DFT results

DFT-r2SCAN predicts that hexagonal GeLiSc [P-62m, hexagonal] has a reflectivity for light of wavelength 450 nm of 56 %, a reflectivity for light of wavelength 550 nm of 52 %, a reflectivity for light of wavelength 633 nm of 53 % and a reflectivity for light of wavelength 650 nm of 53 %. r2SCAN+rVV10 gives rhombohedral La8P3STe4 [R-3m, rhombohedral] a reflectivity for light of wavelength 450 nm of 25 %, a reflectivity for light of wavelength 550 nm of 23 %, a reflectivity for light of wavelength 633 nm of 14 % and a reflectivity for light of wavelength 650 nm of 13 %. DFT-r2SCAN predicts that Rh4Ir5Pt [C2/m] has a reflectivity for light of wavelength 450 nm of 76 %, a reflectivity for light of wavelength 550 nm of 78 %, a reflectivity for light of wavelength 633 nm of 78 % and a reflectivity for light of wavelength 650 nm of 79 %. DFT-r2SCAN gives ScTiIrCu [F-43m] a reflectivity for light of wavelength 450 nm of 31 %, a reflectivity for light of wavelength 550 nm of 44 %, a reflectivity for light of wavelength 633 nm of 56 % and a reflectivity for light of wavelength 650 nm of 56 %. DFT-r2SCAN gives tetragonal HfInIrRh [I-4m2, tetragonal] a reflectivity for light of wavelength 450 nm of 45 %, a reflectivity for light of wavelength 550 nm of 47 %, a reflectivity for light of wavelength 633 nm of 53 % and a reflectivity for light of wavelength 650 nm of 55 %. DFT-r2SCAN gives hexagonal AsHf3P2 [P6_3/mmc, hexagonal] a reflectivity for light of wavelength 450 nm of 35 %, a reflectivity for light of wavelength 550 nm of 52 %, a reflectivity for light of wavelength 633 nm of 59 % and a reflectivity for light of wavelength 650 nm of 61 %. DFT-r2SCAN predicts that orthorhombic Al2Au3Ba [Cmcm, orthorhombic] has a reflectivity for light of wavelength 450 nm of 49 %, a reflectivity for light of wavelength 550 nm of 50 %, a reflectivity for light of wavelength 633 nm of 52 % and a reflectivity for light of wavelength 650 nm of 52 %. DFT-r2SCAN gives monoclinic Mg2Pd2Si3 [C2/m, monoclinic] a reflectivity for light of wavelength 450 nm of 55 %, a reflectivity for light of wavelength 550 nm of 54 %, a reflectivity for light of wavelength 633 nm of 53 % and a reflectivity for light of wavelength 650 nm of 54 %.